Computed values

Crystal & Symmetry & Case & Functional & Remark & Result \\
\hline
Al₂O₃-on-GaN heterostructure with (0001) substrate orientation & - & Ga atom (bonded to 2 N at 1.97 to 2.00 Å, 1 O at 2.19 Å and 1 Al at 2.52 Å; 2.1 Å from the defect's centre; 0.6 Å into the GaN from the interface at the Ga face (0001) of GaN) at an N vacancy (charge +1; 1.5 Å into the GaN from the interface at the Ga face (0001) of GaN) in a stack & HSE06 ΔSCF & atoms' shifts narrowly missed their lab check; one small model of the interface; the glass has partly ordered; includes a wider rearrangement of the stack; atoms move off their sites & Ga 2p CLS vs. the mean BE in the defect-free GaN interior 0.40 eV \\
bond-breaking step RuCl₂(CO)₃* → RuCl(CO)₃* + chlorine adatom on ruthenium (0001) with a preadsorbed NH density of 7.9 nm⁻² & - & A = 1.02 nm² & r2SCAN+rVV10//rev-vdW-DF2 & the same calculation in rev-vdW-DF2 missed its lab check on clean surfaces' barriers; the barrier may be too high, as the path starts above the reactants' lowest state; the layer rearranges into a higher form than its reference, and a lower one may exist & transition-state energy relative to the gas-phase reactant -3.29 eV; transition-state energy relative to that on the clean surface, both referenced to the gas phase 2.06 eV \\
copper & No. 225 & Zr-Cl complex formed by replacing two Cu atoms with one Zr and one Cl, 108 sites, pair separation 4.00 Å, site-to-site distance 3.57 Å, zero shared host neighbours & r²SCAN & this method missed its lab check on indium's pairs in Cu and Ag & binding energy (positive for attraction) -0.183 eV \\
monoclinic hafnia & - & Ti_{Hf}-Nᵢ, spin magnetic moments of 0 and 1 μB in charge states +1 and 0, respectively, metastable in charge state +1 & HSE06 & one charge is never the lowest (negative U); such barriers missed their lab check, and real ones can be far lower & classical e⁻ capture barrier (CCD curve crossing, q_initial = +1) 1.56 eV; Marcus barrier for electron capture in charge state +1 1.43 eV \\
4H-SiC & P63mc & Mg on Si's site next to a vacancy of C, 4H polytype, charge 0, Cs symmetry, local vibrational mode: the 3rd highest of 3, mostly of atoms other than the defect's Mg, in a phonon gap & RPBE at r2SCAN's lattice & its lab check passed, but had no case like this & harmonic frequency 676 cm-1 \\
a-InGaZnO (In:Ga:Zn = 4:2:3) & - & O atom (bonded to 2 In and 2 Ga; to 2 In and 1 Ga without the defect; 2.90 Å from the defect) at an O vacancy holding one H (charge -1; as H on metal; the missing O was bonded to 1 In, 1 Ga and 2 Zn; nearest metals Ga at 1.7 Å, Zn at 1.9 Å, Zn at 1.9 Å, In at 2.6 Å and Ga at 3.2 Å) & r²SCAN & not checked against measurements; a learned potential made the glass; metals trap two of the electrons, and in HSE06 such forms are almost never as stable as charge +1; without the cell's charged background, about 0.2 eV higher per unit of positive charge; with the core hole its sign may differ & ΔEB(O 1s, initial state) with respect to the pristine-film O average -0.32 eV; initial-state O 1s core-level binding energy shift relative to the same atom in the defect-free structure -0.03 eV \\
AlN(10-10) with NH₂ and H coadsorbed one per site on all first-layer Al and N atoms respectively & - & band of the rock of NH2 bonded to Al (2 modes per cell) at the reacting site before the step N-H* + Hf(NEtMe)4 → N-Hf(NEtMe)3* + HNEtMe, simulation cell of 0.9 nm² & rev-vdW-DF2 & not checked against measurements; less sure, as it couples to atoms that were held & absolute IR intensity A per cell (E-field perpendicular to the surface) 0.2 km/mol \\
the reaction SiH4* + Br* → SiH3* + HBr* on Si-terminated tetragonal MoSi2(112) precovered with 6.5 Br per nm² & - & 1.24 nm² cell & rev-vdW-DF2 & not checked against measurements; the surface itself rearranges; the layer rearranges into a higher form than its reference, and a lower one may exist; the layer has a lower arrangement that the search missed & ΔEr (each adsorbed species calculated separately) 0.95 eV \\
alpha-quartz silica & - & S_{O}-Va_{Si}, charge -1, spin 1/2, about C1 symmetry, nucleus: O with 2 Si at 1.61 to 1.80 Å, part of the defect, 2.74 Å from the atom with the most spin & r2SCAN on HSE06 geometries & this charge is never the stable one; in a test radical the isotropic part was over 25% off the all-electron value & Fermi contact hyperfine coupling a_iso of ¹⁷O 2.44 MHz; ¹⁷O anisotropic HFCC A_aniso (A∥ = A_iso + 2A_aniso) -0.80 MHz \\
an O vacancy in amorphous In-Ta oxide (In:Ta = 5:1) & - & mean over sites, Fermi level at the conduction band minimum, against ½O2 & HISS & a learned potential made the glass; not checked against measurements; single trapped electrons weren't searched, and may be lower in hybrids & formation energy of the defect in the +2 charge state 3.58 eV \\
alpha-aluminum oxide & - & substitutional vanadium impurity at the Al site, most stable configuration of each charge state & HSE06 & the supercell may bias an open shell's anisotropy; not checked against measurements & lowest principal elastic dipole moment at charge 0 (positive sign: defect expands the lattice) 6.4 eV; second-largest principal component of the elastic dipole tensor for charge state 0 (positive if the defect expands the lattice) 7.3 eV; largest principal value of the elastic dipole tensor in charge state 0 (positive for lattice expansion) 7.3 eV \\
Si(100)-(2×1), with one Br on each dimer atom & - & one impact of a neutral 25 eV He atom, incident along the normal, aimed at a point 0.1 Å from the highest Si atom, on a line that passes 0.77 Å from Br 2.1 Å above the top and 0.10 Å from Si at the top, slab at 0 K, depths below the host's highest atom, negative above it & r2SCAN molecular dynamics & one trajectory, not a mean & total kinetic energy of the slab atoms after 11.2 fs 1.37 eV; total kinetic energy of the slab atoms after 13.3 fs 1.50 eV; total kinetic energy of the slab atoms after 35.7 fs 4.49 eV; total kinetic energy of the slab atoms after 57.4 fs 3.64 eV; total kinetic energy of the slab atoms after 82.3 fs 3.70 eV; total kinetic energy of the slab atoms after 103.3 fs 3.45 eV \\
the aqueous reaction H3PO4 + ZrF3(OSi(OH)3) → ZrF3(OP(O)(OH)2) + Si(OH)4 & - & undissociated molecules at 1 mol/L in pure water, no explicit solvent & ωB97M-V/C-PCM//B3LYP-D4 & checked against only a few measurements & G(products) − G(reactants) at 25 °C 5.6 kJ/mol \\
a-InGaO (In:Ga = 1:1) & - & O atom (bonded to 1 In and 2 Ga at 1.81 to 2.18 Å), sample 5, generated by quenching, no defect introduced & r²SCAN & such values missed their lab check; a learned potential made the glass & nuclear quadrupole coupling constant C_Q of ¹⁷O 4.56 MHz; electric-field-gradient (EFG) asymmetry η 0.45 \\
a-InGaZnO (In:Ga:Zn = 2:3:1) & - & Zn atom (bonded to 6 O; to 5 O without the defect; 2.17 Å from the defect) at interstitial H (charge -1; as a hydroxyl; nearest metals Zn at 2.2 Å, In at 2.4 Å, In at 2.6 Å, In at 2.8 Å and Ga at 3.3 Å) & r²SCAN & not checked against measurements; a learned potential made the glass; metals trap two of the electrons, and in HSE06 such forms are almost never as stable as charge +1; without the cell's charged background, about 0.2 eV higher per unit of positive charge; with the core hole its sign may differ & ΔEB(Zn 1s, initial state) with respect to the pristine-film Zn average -0.15 eV; initial-state Zn 1s core-level binding energy shift relative to the same atom in the defect-free structure -0.10 eV \\
bond-breaking step CH₃CH₂OH* → CH₃CH₂O* + hydrogen adatom on molybdenum (110) with a preadsorbed (CH₃)₃CN density of 2.9 nm⁻² & - & A = 1.75 nm² & optB88-vdW//rev-vdW-DF2 & the same calculation in rev-vdW-DF2 missed its lab check on clean surfaces' barriers; any barrier to entering the layer is left out & transition-state energy relative to the gas-phase reactant -0.33 eV \\
Si–O bond cleavage in Si(OSiH₃)₃-OSiH₃ (SiO₂ cluster model) by HF with H₃PO₄ in aqueous solution & - & associative mechanism, 3 additional explicit waters, preformed etchant complex at 1 mol/L & ωB97M-V/SMD//B3LYP-D4 & this method missed its lab check & relative free energy of the product complex (PC) at 25 °C, with the sum of the isolated reactants set to zero 25.0 kJ/mol \\
elementary step CHCCHCH₂CHC* + * → CCHCH₂CHC* + CH* on Pt(111) & - & - & rev-vdW-DF2 & not checked against measurements & ΔEr (each adsorbed species calculated separately) -0.79 eV \\
0.25 ML O(fcc)/Ir(111)-(2×2) & - & C atom (bonded to 3 H and N; one of 4 alike) of intact adsorbed SiH2(NMe2)2, θ = 0.98 nm⁻² & RPBE ΔSCF on r2SCAN+rVV10 geometries & not checked against measurements; at best metastable, as a reacted form is lower & core-level C 1s binding-energy shift (relative to C bonded to 3 H and N in gaseous SiH2(NMe2)2, after adding the adsorbate-free surface's work function) -0.37 eV \\
gaseous Ti(tBu)(OMe)3 & - & name: (tert-butyl)trimethoxotitanium & r2SCAN-D4//ωB97X-D3(BJ) & not checked against measurements & IE_v 7.49 eV; adiabatic ionisation potential (AIP) 6.74 eV; adiabatic electron affinity (EA_a) 0.01 eV; anion VDE 0.68 eV \\
reaction Ni(CH2CHCH2)(Cp)* → Ni(cyclo[CCHCHCHCH])(CH2CHCH2)* + H* on Al-terminated NiAl(100) & - & - & r2SCAN+rVV10//rev-vdW-DF2 & the same calculation in rev-vdW-DF2 missed its lab check & activation barrier relative to the adsorbed reactant 1.44 eV; transition-state energy relative to the gas-phase reactant -2.44 eV \\
a-InGaZnO (In:Ga:Zn = 10:1:1) & - & O atom (bonded to 3 In and 1 Zn at 2.07 to 2.27 Å), sample 7, generated by quenching, no defect introduced & HSE06 on r2SCAN geometries & such values missed their lab check; a learned potential made the glass & nuclear quadrupole coupling constant C_Q of ¹⁷O 3.27 MHz \\
Si₂N₂O in the amorphous state & - & reaction Si-O + CH3OH → Si-OCH3 + H-O of one molecule with one Si-O bond, a single typical 1.64 Å bond between the attacked Si (bound to 1 O, 3 N) and the leaving O (bound to 2 Si, bond angle 114°) & rev-vdW-DF2 on r2SCAN+rVV10 geometries & the same calculation in r2SCAN+rVV10 missed its lab check on reaction energies; a learned potential made the glass; other bonds change too; the attacked bond doesn't fully break & ΔE_rxn (vs. free molecule + empty glass, negative = favourable) 2.69 eV \\
a 5-atom Sn cluster on bare TiC(100) & - & lowest form found, unreacted with the surface & PBEsol & the same calculation in r2SCAN+rVV10 missed its lab check; a larger cell may hold a lower, longer shape; the program warned about an electronic state & cluster binding energy per atom with respect to atoms in vacuum (> 0 if bound) 3.99 eV \\